Relaxed structures from a DFT study of SiH2(NEt2)2 adsorbed on bare In0.5Ga0.5As(110)

They can include metastable forms and reference structures, such as a clean host or a free molecule. Learned potentials proposed many of the starting structures, and made any amorphous part.

A slab (As40C8Ga20H22In20N2Si), relaxed in r2SCAN+rVV10 with the first 32 atoms held:
113
Lattice="14.3476 0 0 -4.7253 13.5471 0 0 0 33" pbc="T T F"
As 2.444 0.86 5
As 12.024 4.247 5
As 7.255 7.634 5
As 2.487 11.021 5
As 9.668 0.518 5.185
As 4.9 3.905 5.185
As 0.132 7.292 5.185
As 9.711 10.679 5.185
In 9.822 3.061 5.726
In 5.054 6.448 5.726
In 0.286 9.835 5.726
In -4.482 13.222 5.726
Ga 2.691 3.124 5.833
Ga -2.077 6.511 5.833
Ga 7.503 9.898 5.833
Ga 2.734 13.285 5.833
As 5.932 0.875 7.337
In 13.05 3.345 7.277
As 1.163 4.262 7.337
In 8.282 6.731 7.277
As 10.743 7.649 7.337
In 3.514 10.118 7.277
As 5.975 11.035 7.337
In -1.255 13.505 7.277
Ga 5.899 3.35 7.38
Ga 1.131 6.737 7.38
Ga 10.71 10.124 7.38
Ga 5.942 13.51 7.38
As 13.013 0.725 7.492
As 8.245 4.112 7.492
As 3.476 7.498 7.492
As -1.292 10.885 7.492
As 9.536 0.832 9.43
As 4.789 4.202 9.435
As -0.006 7.641 9.4
As 2.287 0.645 9.544
In 2.337 3.266 9.457
Ga 9.478 3.316 9.484
As 11.84 4.08 9.524
Ga 4.73 6.69 9.473
In 11.893 6.705 9.493
As 7.096 7.45 9.534
Ga -0.074 10.122 9.537
In 7.157 10.075 9.473
As 2.303 10.85 9.526
As 9.622 10.975 9.453
In 2.347 13.472 9.5
Ga 9.537 13.457 9.473
As 13.062 0.837 11.434
As 3.558 7.612 11.441
As 1.003 4.126 11.53
As 8.316 4.225 11.482
Ga 13.025 3.296 11.561
In 1.091 6.739 11.602
Ga 8.279 6.693 11.592
Ga 3.493 10.069 11.558
As 5.84 10.856 11.593
As -1.144 10.96 11.634
Ga -1.273 13.434 11.621
As 5.799 0.684 11.673
In 5.859 3.314 11.698
As 10.626 7.479 11.66
In 10.719 10.114 11.725
In 5.886 13.476 11.676
Ga 2.573 3.147 13.052
Ga -2.133 6.359 13.119
Ga 7.402 9.815 13.114
In 9.829 3.057 13.227
In 5.071 6.504 13.217
Ga 2.664 13.134 13.155
In -4.514 13.278 13.216
In 0.272 9.838 13.599
As 2.511 0.832 13.715
As 12.181 4.021 13.769
As 7.415 7.476 13.778
As 2.72 10.789 13.758
As 4.634 4.047 13.943
As -0.039 7.25 13.897
As 9.44 0.596 13.969
As 9.439 10.813 13.965
H -2.285 11.76 14.787
H 0.109 12.63 14.88
H -2.318 9.483 15.417
Si -1.072 12.058 15.573
N -0.489 10.386 15.853
H 1.701 8.622 16.029
H -1.135 8.403 16.125
C -1.554 9.409 16.198
H 4.264 1.906 16.276
H 1.399 11.084 16.392
C 0.667 10.373 16.79
H -3.476 12.62 16.759
H 1.66 0.766 16.922
C 1.334 9.024 16.975
N -1.439 12.963 16.966
C 4.24 1.703 17.349
C -2.82 13.31 17.299
H 0.572 13.387 17.257
H 0.663 8.287 17.418
C 4.331 0.207 17.616
H 2.189 9.141 17.643
C -2.205 9.603 17.558
H -2.708 10.567 17.629
H -2.953 8.822 17.707
H 3.322 2.132 17.754
H 5.081 2.221 17.813
H 0.341 10.764 17.761
H -1.484 9.533 18.375
H 4.32 0.015 18.696
C -3.122 13.24 18.788
H -4.185 13.417 18.96
H -2.863 12.263 19.2
H 2.156 0.451 19.346

A slab (As40C8Ga20H22In20N2Si), relaxed in r2SCAN+rVV10 with the first 32 atoms held:
113
Lattice="14.3476 0 0 -4.7253 13.5471 0 0 0 33" pbc="T T F"
As 2.444 0.86 5
As 12.024 4.247 5
As 7.255 7.634 5
As 2.487 11.021 5
As 9.668 0.518 5.185
As 4.9 3.905 5.185
As 0.132 7.292 5.185
As 9.711 10.679 5.185
In 9.822 3.061 5.726
In 5.054 6.448 5.726
In 0.286 9.835 5.726
In -4.482 13.222 5.726
Ga 2.691 3.124 5.833
Ga -2.077 6.511 5.833
Ga 7.503 9.898 5.833
Ga 2.734 13.285 5.833
As 5.932 0.875 7.337
In 13.05 3.345 7.277
As 1.163 4.262 7.337
In 8.282 6.731 7.277
As 10.743 7.649 7.337
In 3.514 10.118 7.277
As 5.975 11.035 7.337
In -1.255 13.505 7.277
Ga 5.899 3.35 7.38
Ga 1.131 6.737 7.38
Ga 10.71 10.124 7.38
Ga 5.942 13.51 7.38
As 13.013 0.725 7.492
As 8.245 4.112 7.492
As 3.476 7.498 7.492
As -1.292 10.885 7.492
As 9.542 0.832 9.432
As 4.788 4.205 9.435
As 0.004 7.62 9.423
As 9.632 10.987 9.446
As 2.289 0.665 9.546
In 2.328 3.29 9.477
Ga 9.48 3.315 9.485
As 11.846 4.075 9.529
Ga 4.72 6.687 9.477
In 11.895 6.7 9.491
As 7.086 7.451 9.53
Ga -0.078 10.103 9.533
In 7.175 10.075 9.461
As 2.29 10.851 9.503
In 2.352 13.473 9.494
Ga 9.542 13.469 9.476
As 13.08 0.846 11.448
As 3.546 7.603 11.45
As 8.318 4.227 11.482
Ga 3.504 10.062 11.5
Ga 13.037 3.308 11.574
As 1.023 4.114 11.592
Ga 8.264 6.693 11.588
As 10.61 7.482 11.643
As 5.841 10.859 11.562
As -1.144 10.964 11.622
Ga -1.276 13.428 11.616
As 5.797 0.695 11.658
In 5.859 3.321 11.698
In 1.072 6.744 11.671
In 10.717 10.109 11.711
In 5.906 13.48 11.675
Ga 2.577 3.064 13.109
Ga -2.15 6.408 13.131
Ga 7.373 9.795 13.087
Ga 2.706 13.169 13.099
In 9.851 3.088 13.23
In 5.045 6.481 13.233
In -4.512 13.248 13.225
In 0.32 9.935 13.597
As 2.783 10.825 13.685
As 2.539 0.73 13.769
As 12.196 4.065 13.775
As 7.392 7.465 13.777
As -0.088 7.349 13.949
As 9.41 10.782 13.934
As 9.46 0.623 13.96
As 4.64 4.013 13.961
H -2.041 11.292 14.75
H -0.265 12.779 15.137
H 2.158 8.269 15.378
H -2.07 9.723 15.538
H 1.31 12.089 15.519
C -1.784 10.771 15.68
N -0.298 10.798 15.815
C 0.277 12.171 15.869
H 3.681 8.755 16.077
C 2.672 8.413 16.333
H 3.278 6.341 16.482
H 4.39 10.802 16.655
H -3.646 11.114 16.665
H -0.401 8.412 16.759
C -2.597 11.374 16.816
H -2.526 12.462 16.824
H 3.169 12.022 16.988
H 5.445 0.334 17.063
C 2.726 7.081 17.068
N 1.999 9.468 17.094
Si 0.311 9.668 17.075
H 1.717 6.695 17.229
C 0.301 12.884 17.216
C 3.757 11.221 17.439
H -0.685 12.998 17.662
H -2.29 10.994 17.791
H 0.939 12.371 17.937
H 3.218 7.176 18.038
C 2.857 10.159 18.058
H 4.406 11.658 18.201
H -0.084 10.191 18.404
H 3.474 9.415 18.578
H 2.224 10.612 18.826

A slab (As40C8Ga20H22In20N2Si), relaxed in r2SCAN+rVV10 with the first 32 atoms held:
113
Lattice="14.3476 0 0 -4.7253 13.5471 0 0 0 33" pbc="T T F"
As 2.444 0.86 5
As 12.024 4.247 5
As 7.255 7.634 5
As 2.487 11.021 5
As 9.668 0.518 5.185
As 4.9 3.905 5.185
As 0.132 7.292 5.185
As 9.711 10.679 5.185
In 9.822 3.061 5.726
In 5.054 6.448 5.726
In 0.286 9.835 5.726
In -4.482 13.222 5.726
Ga 2.691 3.124 5.833
Ga -2.077 6.511 5.833
Ga 7.503 9.898 5.833
Ga 2.734 13.285 5.833
As 5.932 0.875 7.337
In 13.05 3.345 7.277
As 1.163 4.262 7.337
In 8.282 6.731 7.277
As 10.743 7.649 7.337
In 3.514 10.118 7.277
As 5.975 11.035 7.337
In -1.255 13.505 7.277
Ga 5.899 3.35 7.38
Ga 1.131 6.737 7.38
Ga 10.71 10.124 7.38
Ga 5.942 13.51 7.38
As 13.013 0.725 7.492
As 8.245 4.112 7.492
As 3.476 7.498 7.492
As -1.292 10.885 7.492
As 9.571 0.827 9.435
As 4.741 4.225 9.407
As 9.583 11.005 9.428
As 2.251 0.727 9.502
Ga 9.53 3.315 9.466
Ga 4.693 6.704 9.498
In 11.918 6.676 9.467
As 7.057 7.465 9.52
As 0.036 7.57 9.451
Ga -0.036 10.053 9.462
In 7.125 10.087 9.488
As 2.328 10.822 9.538
In 2.39 13.447 9.464
Ga 9.52 13.491 9.493
In 2.263 3.354 9.569
As 11.906 4.056 9.562
As 8.303 4.235 11.395
As -1.237 11.024 11.383
As 13.101 0.853 11.513
As 3.538 7.583 11.527
Ga -1.272 13.477 11.501
As 5.803 0.695 11.576
In 5.861 3.313 11.601
Ga 8.245 6.691 11.553
As 10.577 7.487 11.568
Ga 3.502 10.055 11.603
As 5.845 10.859 11.646
Ga 13.095 3.331 11.659
In 1.07 6.665 11.74
In 10.668 10.101 11.666
In 5.916 13.49 11.7
As 1.126 4.026 11.851
Ga -2.235 6.451 13.106
Ga 7.429 9.777 13.129
Ga 2.64 13.203 13.101
In 9.748 3.095 13.188
In 0.268 9.973 13.173
In -4.438 13.195 13.221
In 5.099 6.42 13.251
Ga 2.642 2.976 13.637
As 2.676 0.513 13.726
As 12.056 4.114 13.778
As 7.436 7.438 13.77
As 2.625 10.87 13.776
As 4.892 3.934 13.94
As -0.226 7.541 13.906
As 9.408 0.639 13.954
As 9.489 10.742 13.962
H 2.341 5.694 14.548
H -0.06 4.931 14.917
H 0.026 2.585 15
Si 1.292 5.153 15.44
H 2.621 8.065 15.492
N 1.839 3.42 15.614
H 1.092 1.468 15.844
C 0.701 2.487 15.857
H 4.011 1.596 16.046
H 3.68 4.038 16.383
C 2.581 8.174 16.578
C 2.888 3.344 16.68
H 1.72 8.803 16.81
C 3.499 1.98 16.928
N 1.29 6.046 16.891
H 3.479 8.705 16.9
H -0.787 6.025 16.984
H 3.37 6.22 16.992
C -0.08 2.728 17.136
H -0.547 3.715 17.143
H 2.76 1.241 17.24
H 13.468 1.988 17.207
C 2.487 6.811 17.254
H -0.077 7.557 17.422
C 0.049 6.472 17.532
H 2.457 3.739 17.605
H 4.233 2.074 17.73
H 0.544 2.632 18.026
H 2.52 6.924 18.342
C -0.039 6.089 19.003
H 0.045 5.009 19.13
H -0.994 6.413 19.421
H 0.751 6.561 19.589

A slab (As40C8Ga20H22In20N2Si), relaxed in r2SCAN+rVV10 with the first 32 atoms held:
113
Lattice="14.3476 0 0 -4.7253 13.5471 0 0 0 33" pbc="T T F"
As 2.444 0.86 5
As 12.024 4.247 5
As 7.255 7.634 5
As 2.487 11.021 5
As 9.668 0.518 5.185
As 4.9 3.905 5.185
As 0.132 7.292 5.185
As 9.711 10.679 5.185
In 9.822 3.061 5.726
In 5.054 6.448 5.726
In 0.286 9.835 5.726
In -4.482 13.222 5.726
Ga 2.691 3.124 5.833
Ga -2.077 6.511 5.833
Ga 7.503 9.898 5.833
Ga 2.734 13.285 5.833
As 5.932 0.875 7.337
In 13.05 3.345 7.277
As 1.163 4.262 7.337
In 8.282 6.731 7.277
As 10.743 7.649 7.337
In 3.514 10.118 7.277
As 5.975 11.035 7.337
In -1.255 13.505 7.277
Ga 5.899 3.35 7.38
Ga 1.131 6.737 7.38
Ga 10.71 10.124 7.38
Ga 5.942 13.51 7.38
As 13.013 0.725 7.492
As 8.245 4.112 7.492
As 3.476 7.498 7.492
As -1.292 10.885 7.492
As 9.563 0.826 9.438
As 4.779 4.214 9.431
As 0.024 7.59 9.44
As 9.591 10.998 9.433
As 2.273 0.681 9.528
In 2.317 3.304 9.489
Ga 9.49 3.311 9.481
As 11.858 4.062 9.537
Ga 4.71 6.697 9.487
In 11.908 6.685 9.476
As 7.077 7.456 9.53
Ga -0.047 10.073 9.478
In 7.133 10.08 9.486
As 2.32 10.837 9.535
In 2.377 13.463 9.479
Ga 9.525 13.483 9.492
As 13.105 0.838 11.505
As 8.307 4.221 11.458
As 3.551 7.602 11.49
As -1.212 10.99 11.458
As 5.808 0.7 11.613
Ga 13.047 3.31 11.595
As 1.05 4.063 11.642
Ga 8.257 6.683 11.579
As 10.595 7.488 11.599
Ga 3.501 10.068 11.59
As 5.848 10.856 11.639
Ga -1.26 13.454 11.57
In 5.843 3.327 11.69
In 1.094 6.686 11.699
In 10.67 10.107 11.683
In 5.919 13.483 11.694
Ga -2.184 6.447 13.107
Ga 7.428 9.785 13.139
Ga 2.646 13.18 13.123
In 9.813 3.087 13.225
In 0.298 9.859 13.226
Ga 2.54 3.02 13.284
In 5.066 6.455 13.255
In -4.447 13.235 13.273
As 2.651 0.621 13.76
As 12.143 4.115 13.762
As 7.418 7.441 13.781
As 2.644 10.838 13.783
As 9.425 0.619 13.958
As 4.689 3.987 13.969
As -0.126 7.395 13.956
As 9.486 10.757 13.969
H 1.443 3.468 14.816
H -0.535 2.163 14.962
H 13.995 0.483 15.507
H 3.038 6.295 15.673
H 11.703 1.281 15.863
C -0.505 1.53 15.854
Si 1.673 3.236 16.327
H 3.094 2.89 16.541
H 1.881 7.341 16.491
C 12.493 1.587 16.553
H -0.616 4.698 16.572
C 2.751 6.701 16.647
N 0.618 1.941 16.665
H 12.281 2.604 16.89
H -2.738 13.141 16.912
H 3.567 7.324 17.02
H 0.004 6.248 17.072
N 1.385 4.671 17.184
H -4.433 12.728 17.191
C 0.021 5.182 17.321
H 12.455 0.918 17.414
C 2.457 5.562 17.617
C -3.569 13.244 17.613
H 3.361 4.963 17.756
C 0.866 1.166 17.884
H 1.722 1.618 18.395
H -3.308 12.735 18.542
H 0.019 1.263 18.574
H 2.199 5.971 18.602
C -0.554 4.944 18.71
H -1.562 5.357 18.787
H -0.6 3.874 18.922
H 0.061 5.415 19.48
